Simulation summary

According to DFT-HSE06, a neutral As vacancy (site 6 of 6) in In2Ga5As6Sb (Imm2) (28-atom cell) has a calculated energy of the lowest unoccupied state relative to the highest occupied state of 0.000 eV. At the DFT-r2SCAN level, arsenic incorporated on the nitrogen sublattice (AsN) in GaZr$_{3}$N$_{2}$ (P6$_{3}$/mmc) (1 in 12) shows a density of states within about 0.4 eV of the Fermi energy of 0.389 states/eV per atom. At the DFT-PBEsol level, palladium incorporated on the silicon sublattice (PdSi) in ThSi2-type YSi$_{2}$ (I4$_{1}$/amd) (1 in 20) shows a density of states within about 0.4 eV of the Fermi energy of 0.408 states/eV per atom. According to DFT-PBEsol, chromium incorporated on the tantalum sublattice (CrTa) in TaZrHfS$_{6}$ (P3m1) (1 in 4) (remark: doubtful: the run may have ended in a false, metastable or unconverged electronic or spin state) has a density of states within about 0.4 eV of the Fermi energy of 0.326 states/eV per atom, a net magnetic moment of the simulation cell (spin only) of 0.000 Bohr magnetons and a largest on-site spin moment of 0.000 Bohr magnetons. At the DFT-HSE06 level, zirconium incorporated on the titanium sublattice (ZrTi) (13-fold site) in In$_{2}$FeTi$_{6}$ (P$\bar{6}$2m) (1 in 18) shows a substitution energy E$_{sub}$ of -0.02 eV. At the DFT-PBEsol level, the (100) surface plane of RhCaSb$_{2}$ (P4/nmm) (4.3 Å film) shows a γ$_{surf}$ of 0.80 J/m². According to SOGGA, neutral chromium on the arsenic site (CrAs) (next to 3 Cr and 6 Ti) in CrTiAs (P$\bar{6}$2m) (27-atom cell, from the pure elements) (remark: doubtful: it includes the strain energy of another functional's geometry) has a formation energy E$_{f}$ of 3.50 eV. At the DFT-PBEsol level, a neutral P vacancy (site 1 of 4) in InGa5P6 (R3) (24-atom cell, from the pure elements) shows a formation energy E$_{f}$ of 2.80 eV.